Crystal & Case & Method & Remark & Result \\
\hline
SiF3 adsorbed on Ir(211) & - & rev-vdW-DF2 & - & Bader charge on the adsorbate (net) 0.24 e; change in work function due to adsorption of one adsorbate per 1.09 nm² 0.58 eV; highest harmonic vibrational frequency of the adsorbate 891 1/cm \\
SiH4 adsorbed on hydroxylated MgO(111), with 13.1 bridging OH per nm² & coverage 1.09 per nm², intact & r²SCAN+rVV10 & - & Bader charge on the adsorbate (net, positive for electron loss) 0.01 e; vacuum level shift upon adsorption 0.07 eV \\
adsorbed I atom on Si-terminated tetragonal MoSi2(112) in the presence of preadsorbed O (14.5 atoms nm⁻²) & 1.24 nm² cell & rev-vdW-DF2 & the surface itself rearranges; the layer has a lower arrangement that the search missed; may include a further rebuilding of the surface & Bader charge on the adsorbate (net) -0.50 e; adsorption-induced work function change -0.20 eV; highest harmonic vibrational frequency of the adsorbate 164 1/cm \\
SiI4 precursor or reactant on a fluorinated α-Al2O3(0001) surface with 15.3 bridging fluorine atoms per nm² & coverage 0.73 per nm², intact & r²SCAN+rVV10 & - & Bader charge on the adsorbate (net, positive for electron loss) 0.05 e; vacuum level shift upon adsorption 0.02 eV \\